Formula  System  Theory  Remark  Result
amorphous In-Ga oxide (In:Ga = 1:1)  metal with a share of the trapped electrons at interstitial H (charge -1; with two electrons trapped on metals)  r2SCAN ΔSCF  not checked against measurements; a learned potential made the glass; some sites may ionize in a larger cell; most sites include a lasting rearrangement of the glass; most sites are probably less stable than at charge +1  Ga 2p ΔBE spread (1σ over the 6 selected sites that are Ga) 0.34 eV
a-InGaZnO4  nearest metal to an H on metal at an O vacancy holding two H (charge +2)  HSE06 ΔSCF on r2SCAN geometries  not checked against measurements; a learned potential made the glass; some sites include a lasting rearrangement of the glass  Ga 2p ΔBE spread (1σ over the 6 selected sites that are Ga) 0.23 eV; Zn 2p ΔBE spread (1σ over the 5 selected sites that are Zn) 0.46 eV